Computed values

With HSE06, we obtain for the (110) surface of Co3GaAl2 [P4/mmm] (8.0 Å film) (remark: doubtful: it includes the strain energy of another functional's geometry) a surface formation energy of 2.3 J/m^2.

With HSE06, we obtain for In2 O9 Y4 [#8] a calculated energy gap of 3.7 eV.

Calculations on Ag1 Co3 Cu2(112̄0) surface [#156] (7.7 Å thick) with PET-OMat-S (machine-learned potential) yield a surface formation energy of 1.5 J/m^2.

Calculations on C1 Si6 Sn1(010) surface [#8] (5.5 Å thick) with PBEsol yield a surface formation energy of 1.1 J/m^2.

With HSE06, we obtain for Pd substituting for Cu in Co2 Cu3 Ti3 [#189] (1 out of 9) a substitution energy of -1.2 eV.

Calculations on O2 Pt3 S2 [#208] with r²SCAN (remark: doubtful) yield an electronic density of states near the Fermi level (within about 0.4 eV) of 0.783 states/eV per atom.

With optB88-vdW, we obtain for C1 N1 Zr4(110) surface [#109] (5.4 Å thick) a work function φ of 3.2 eV.

With MACE-MPA-0 (machine-learned potential), we obtain for Ca1 N1 O2 Ta1 [#140] an enthalpy of formation of -2.5 eV/atom.

With PBEsol, we obtain for CuGeAsS [R3m] a bulk modulus B of 78 GPa.

Calculations on As1 F6 In1(112̄0) surface [#148] (11.4 Å thick) with r²SCAN+SOC yield an E_vac − E_CBM of 3.8 eV.

With LAK, we obtain for B2 Cr1 Ga1 O6 [#148] a max. atomic spin moment ms of 2.876 μ_B.

Calculations on Ni substituting for Pd in Pd2B [Pnnm] (12.5% Ni) with r²SCAN yield a lattice parameter along the a axis of 4.672 Å, a unit cell dimension b of 5.075 Å, a lattice constant c of 3.121 Å, a ⟨d⟩ from the doped site to its 3 NNs of 1.991 Å and an atomic volume change ΔΩ/Ω0 of -2.840 %.

With r²SCAN, we obtain for ordered Ta₂.₇₅Nb₀.₂₅Cr [#221] a cell volume per atom of 16 Å^3/atom.

With PBEsol, we obtain for Ba1 Ca2 Mg2 Sn2 [#166] a lattice parameter along the a axis of 5.054 Å, a lattice constant c of 28.54 Å, a mass density of 3.973 g/cm³, an average nearest-neighbor distance of 3.117 Å and a smallest interatomic separation of 2.969 Å.

With PBEsol, we obtain for Re substituting for Nb in Nb1 O8 Ti1 V2 [#35] (1 out of 4) (remark: doubtful: the cell isn't fully relaxed) an electronic density of states near the Fermi level (within about 0.4 eV) of 0.416 states/eV per atom, a spin polarization near EF of 66.78 %, a total magnetization of the cell of 11.82 μ_B and a max. atomic spin moment ms of 1.154 μ_B.

With MACE-MPA-0 (machine-learned potential), we obtain for Cu1 Mo1 Rh2(100) surface [#139] (7.7 Å thick) a surface formation energy of 2.3 J/m^2.

With PBEsol, we obtain for Ti substituting for Bi (site 2 of 2) in Bi2 O5 Sr2 [#62] (1 out of 8) a total magnetization of the cell of 1 μ_B and a max. atomic spin moment ms of 0.283 μ_B.

Calculations on Se substituting for Al in magnesium aluminate (MgAl₂O₄) [#141] (1 out of 8) with GW (G₀W₀@r²SCAN) yield a calculated max. energy gap near EF of 2.899 eV and a calculated electronic gap between occupied and empty levels of 2.899 eV.

With HISS, we obtain for a (010)-oriented surface of lanthanum yttrium sulfide (LaYS₃) [#11] (11.9 Å thick) a calculated minimum direct energy gap of 2.721 eV.

Calculations on Mn6 Nb7(101̄1) surface [#166] (4.2 Å thick) with PBEsol+DMFT yield a largest long-lived d-shell local moment in the paramagnetic state of 3.405 μ_B and a max. d-shell μ_inst of 3.592 μ_B.

Calculations on Ca2 Ir1 Sn8 [#123] with r²SCAN yield a lattice parameter along the a axis of 4.696 Å and a lattice constant c of 12.54 Å.

With LDA, we obtain for a neutral missing As atom (site 4 of 5) in As5 Ga4 In2 Sb1 [#6] (supercell size: 48 atoms, reference: pure elements) (remark: doubtful: it includes the strain energy of another functional's geometry) a formation enthalpy of 2.7 eV.

Calculations on Zr4RhGe [I422] with SevenNet-0 (machine-learned potential) (remark: without LO-TO splitting) yield a highest optical phonon frequency at Γ of 234 cm^-1.

With r²SCAN, we obtain for Re substituting for Cu (site 2 of 2) in kesterite-type Cu₂ZnGeTe₄ (1 out of 8) a calculated electronic gap between occupied and empty levels of 0.000 eV.